formula; space group; functional; density [g/cm³]; energy above competing phases [meV/atom]; cohesive energy [eV/atom]
LaMn2SiN; Cmcm; r²SCAN; 6.02; -51; 4.85